Computed values

Within DFT (r2SCAN), MgScZr2 (space group Pmm2) is found to have an electron-phonon coupling constant λ of 0.368 and an electrons' mean free path at 300 K of 3.886 nm.